First-principles data

Rb4KF5 (Immm), v(F)⁰ defect (site 1 of 3), 30-atom cell | DFT-HSE06 | calculated widest gap near the Fermi level: 6.015 eV | calculated gap between filled and empty levels: 0.671 eV | net spin moment of the cell: 1 μB | largest spin moment on one atom: 0.021 μB